crystal  space group  system  theory  result  expt.
NbCo₂Cu  Fm3̄m  biaxial ε∥ = -1.5%, (001) plane  mBEEF  D(E) averaged from about 0.2 eV below to about 0.2 eV above EF 0.321 states/eV per atom; average band velocity magnitude at EF 3.436 10⁵ m/s; E_strain 1.744 meV/atom; mean in-plane normal stress in the tension-positive convention -1.210 GPa  -
BaCrNiAs₂  I4̄m2  at a pressure of 12 GPa  vdW-DF-cx  D(E) averaged from about 0.2 eV below to about 0.2 eV above EF 0.514 states/eV per atom; DOS spin polarization near EF 31.21 %; maximum atom-resolved spin moment 2.010 μB  -
ScTiN₂  R3̄m  -  SG4  D(E) averaged from about 0.2 eV below to about 0.2 eV above EF 0.312 states/eV per atom; average band velocity magnitude at EF 5.993 10⁵ m/s; polarization-averaged intraband plasma energy 5.814 eV; Drude ħω_p (ab-plane component) 5.798 eV; intraband plasma frequency ωp (E ∥ c) 5.847 eV; direction-averaged ρλ 9.707 10⁻¹⁶ Ω m²  -
ScYInGa  P4mm  in the LaYInGa lattice  HSE06  D(E) averaged from about 0.2 eV below to about 0.2 eV above EF 0.547 states/eV per atom; average band velocity magnitude at EF 5.155 10⁵ m/s  -
Sc₃Mn₂Zn  P4/mmm  -  r2SCAN  D(E) averaged from about 0.2 eV below to about 0.2 eV above EF 0.951 states/eV per atom; DOS spin polarization near EF -32.54 %; maximum atom-resolved spin moment 3.960 μB  -
Hg2MgSe2Te  Immm  -  LDA  D(E) averaged from about 0.2 eV below to about 0.2 eV above EF 0.393 states/eV per atom  -
NbTa₂Mo₅  I4/mmm  -  rev-vdW-DF2  D(E) averaged from about 0.2 eV below to about 0.2 eV above EF 0.507 states/eV per atom  -
β-magnesium silver antimonide  -  -  HSE06  D(E) averaged from about 0.2 eV below to about 0.2 eV above EF 0.099 states/eV per atom  -
TiPdNiGa  F4̄3m  -  PBEsol  D(E) averaged from about 0.2 eV below to about 0.2 eV above EF 0.828 states/eV per atom; average band velocity magnitude at EF 2.821 10⁵ m/s; G_VRH 29.61 GPa; Young's modulus (Voigt–Reuss–Hill average) 84.21 GPa; C11 188.0 GPa; C12 175.9 GPa  -
HfZrPb  P4/nmm  -  BEEF-vdW  D(E) averaged from about 0.2 eV below to about 0.2 eV above EF 0.852 states/eV per atom  -
LaRu₂SiAs  I4mm  at a pressure of 2 GPa  r2SCAN  D(E) averaged from about 0.2 eV below to about 0.2 eV above EF 0.419 states/eV per atom  -
LuCo₂Ge₂  I4/mmm  uniaxial [001] strain of +3%  HSE06  D(E) averaged from about 0.2 eV below to about 0.2 eV above EF 0.232 states/eV per atom; E_strain 7.963 meV/atom; σ (uniaxial, tension positive) 5.544 GPa  -
TiRh2Ge2  I4/mmm  +2% biaxial strain in the (001) plane  TM  D(E) averaged from about 0.2 eV below to about 0.2 eV above EF 0.632 states/eV per atom  -
Nb₄ZnAlC₂  P6̄m2  -  r2SCAN  D(E) averaged from about 0.2 eV below to about 0.2 eV above EF 0.454 states/eV per atom  -
LaRu₂SiP  I4mm  -  HSE06  D(E) averaged from about 0.2 eV below to about 0.2 eV above EF 0.337 states/eV per atom  -
InGeAlTe₃  P3m1  -  WC  D(E) averaged from about 0.2 eV below to about 0.2 eV above EF 0.237 states/eV per atom  -
VCo₃Al₂  P4/mmm  -  HISS  D(E) averaged from about 0.2 eV below to about 0.2 eV above EF 0.333 states/eV per atom; DOS spin polarization near EF -23.00 %; maximum atom-resolved spin moment 1.679 μB  -
YHfIrZn  F-43m  -  r2SCAN-L  D(E) averaged from about 0.2 eV below to about 0.2 eV above EF 0.560 states/eV per atom; average band velocity magnitude at EF 3.734 10⁵ m/s  -
ScHf₄Ti  Amm2  -  TM  D(E) averaged from about 0.2 eV below to about 0.2 eV above EF 0.729 states/eV per atom  -
niobium(IV) fluoride  I4/mmm  uniaxial [100] strain of +1%  r2SCAN+rVV10+SOC  D(E) averaged from about 0.2 eV below to about 0.2 eV above EF 0.419 states/eV per atom; E_strain 1.090 meV/atom; σ (uniaxial, tension positive) 2.898 GPa  -
Cr3N  P6322  -1.5% biaxial strain in the (0001) plane  HSE12s  D(E) averaged from about 0.2 eV below to about 0.2 eV above EF 0.637 states/eV per atom; E_strain 8.033 meV/atom; mean in-plane normal stress in the tension-positive convention -8.950 GPa  -
CaPtN  P4/mmm  -  optB88-vdW  D(E) averaged from about 0.2 eV below to about 0.2 eV above EF 0.363 states/eV per atom; average band velocity magnitude at EF 7.012 10⁵ m/s; G_VRH 57.35 GPa; Young's modulus (Voigt–Reuss–Hill average) 147.2 GPa; C11 137.5 GPa; C12 56.61 GPa  -
Pb2GeSSe5  P3m1  -  r2SCAN+rVV10  D(E) averaged from about 0.2 eV below to about 0.2 eV above EF 0.468 states/eV per atom  -
VPt3  Pm-3m  +3% uniaxial strain along [001], other dimensions held  HISS  D(E) averaged from about 0.2 eV below to about 0.2 eV above EF 0.329 states/eV per atom; DOS spin polarization near EF 60.27 %; maximum atom-resolved spin moment 2.022 μB; E_strain 15.49 meV/atom; σ (uniaxial, tension positive) 10.34 GPa  unstrained VPt3 (phase not stated): ordered moment 1 μB (for V, 1.7 K, atomically ordered)
manganese disilicide  P4/mmm  -  MS2  D(E) averaged from about 0.2 eV below to about 0.2 eV above EF 0.362 states/eV per atom; average band velocity magnitude at EF 2.355 10⁵ m/s; DOS spin polarization near EF -75.74 %; maximum atom-resolved spin moment 0.752 μB  -
MgZr₂Al  I4/mmm  -  HSE06  D(E) averaged from about 0.2 eV below to about 0.2 eV above EF 0.757 states/eV per atom; average band velocity magnitude at EF 4.188 10⁵ m/s  -
α-tungsten semicarbide  P3̄m1  -  LDA  D(E) averaged from about 0.2 eV below to about 0.2 eV above EF 0.475 states/eV per atom; average band velocity magnitude at EF 6.780 10⁵ m/s  -
LaCuP₂  I4̄m2  in the YCuP₂ lattice  r2SCAN-L  D(E) averaged from about 0.2 eV below to about 0.2 eV above EF 0.217 states/eV per atom; average band velocity magnitude at EF 4.219 10⁵ m/s  -
CrB-type ZrPd  -  -  HSE06  D(E) averaged from about 0.2 eV below to about 0.2 eV above EF 0.428 states/eV per atom; average band velocity magnitude at EF 3.894 10⁵ m/s  -
ScY₃Ag₂  P4/mmm  in the LaY₃Ag₂ lattice  PBEsol  D(E) averaged from about 0.2 eV below to about 0.2 eV above EF 1.158 states/eV per atom; polarization-averaged intraband plasma energy 3.247 eV; Drude ħω_p (ab-plane component) 3.793 eV; direction-averaged ρλ 15.51 10⁻¹⁶ Ω m²; ρ0λ within the basal plane 11.52 10⁻¹⁶ Ω m²; ρλ along the c-axis 50.59 10⁻¹⁶ Ω m²  -
TiRhAl₂  P4/mmm  -  WC  D(E) averaged from about 0.2 eV below to about 0.2 eV above EF 0.686 states/eV per atom; average band velocity magnitude at EF 3.330 10⁵ m/s  -
SrNiAuCd  R3m  +4.5% biaxial strain in the (11-20) plane  r2SCAN  D(E) averaged from about 0.2 eV below to about 0.2 eV above EF 0.438 states/eV per atom; average band velocity magnitude at EF 5.473 10⁵ m/s; mean in-plane normal stress in the tension-positive convention 2.841 GPa  -